Within SCAN, ZrNbAl4 (P6/mmm) (remark: doubtful: the cell and its end members may not have kept one structure) is found to have a formation energy referenced to the P6/mmm phases of NbAl2 and ZrAl2 of 39.61 meV/atom.